Calculated properties

Crystal & System & Method & Remark & Nearest-neighbor H–B distance [Å] & Nearest-neighbor H–As distance [Å] & Distance from H to each of its 2nd to 4th closest As neighbours [Å] \\
\hline
cubic BAs & interstitial H atom (H_i), neutral, 1 unpaired electron & HSE06 & from a small supercell, whose images affect the defect strongly & 1.20 & 1.73 & 2.55 \\